Simulation summary

Compound & Symmetry & Method & Short-wavelength phase-matching limit of the SHG output [nm] & Birefringence Δn at 1064 nm & Birefringent walk-off at the best phase-matching orientation for a 1064 nm pump [deg] \\
\hline
hilgardite-1A (Ca$_{2}$B$_{5}$O$_{9}$Cl·H$_{2}$O) & P1 & crystal optics for second-harmonic generation (r2SCAN's bands, shifted to HSE06's gap) & 284 & 0.042 & 1.2 \\